Si on C's site near the interface of SiO2 on the polar faces of 4H-SiC, 3.8 Å into the 4H-SiC from interface 1, the Si face, (0001), of 4H-SiC against SiO2, at a site bonded to 4 Si by r2SCAN (remark: one site in one model; the same calculation in HSE06 missed its lab check) => E(+1/0) − E_V in terms of the 4H-SiC valence band edge 0.02 eV